Computed values

Formula & Space group & Method & Remark & Bulk over shear modulus & Longitudinal sound speed [km/s] & Transverse sound speed [km/s] & Mean sound speed [km/s] & Debye temperature [K] & Minimum lattice thermal conductivity [W/(m K)] \\
\hline
Co2P & Pm & r2SCAN meta-GGA & metallic, and in good metals electrons carry most of the heat & 2.21 & 6.79 & 3.61 & 4.03 & 547 & 1.6 \\
orthorhombic AcTiAsO$_2$ & No. 63 & r2SCAN meta-GGA & metallic, and in good metals electrons carry most of the heat & 1.78 & 5.37 & 3.04 & 3.38 & 392 & 0.97 \\
BaCa2Au4 & Immm & r2SCAN meta-GGA & metallic, and in good metals electrons carry most of the heat & 2.62 & 2.97 & 1.49 & 1.67 & 167 & 0.37 \\
tetragonal ScPd$_9$Au$_2$ & No. 123 & r2SCAN meta-GGA & metallic, and in good metals electrons carry most of the heat & 3.42 & 4.38 & 2.01 & 2.26 & 270 & 0.75 \\
rhombohedral La$_3$Co$_7$Ni$_2$ & No. 166 & r2SCAN meta-GGA & metallic, and in good metals electrons carry most of the heat & 3.07 & 4.21 & 2.01 & 2.26 & 269 & 0.73 \\
Y5Cu3 & P4/mmm & r2SCAN meta-GGA & metallic, and in good metals electrons carry most of the heat & 1.92 & 4.27 & 2.37 & 2.64 & 272 & 0.60 \\
tetragonal Zr$_2$MnIr$_2$CuAl$_2$ & No. 115 & r2SCAN meta-GGA & metallic, and in good metals electrons carry most of the heat & 3.56 & 4.84 & 2.19 & 2.47 & 293 & 0.82 \\
rhombohedral CuAlP$_2$Se$_6$ & No. 146 & r2SCAN+rVV10 & - & 1.54 & 3.59 & 2.12 & 2.35 & 246 & 0.54 \\